First-principles data

When S substituting for Ge (site 1 of 2) in 4H-Ge in P63/mmc (1 in 32) is calculated with hybrid DFT (HSE06), the calculated gap between filled and empty levels is 0.000 eV.
When a (100) surface slab of Au3Mn (≈8 Å thick, Au → Pd substitution at the outermost Au sites) is calculated with HSE12s (remark: doubtful), the work function is 4.43 eV.
When SnSr2BaO in #123 is calculated with DFT (PBEsol), the bulk modulus is 46 GPa.
We ran SCAN on GaNa4I5 in #12 (remark: doubtful: it includes the strain energy of another functional's geometry) and found that its formation energy is -1.34 eV per atom.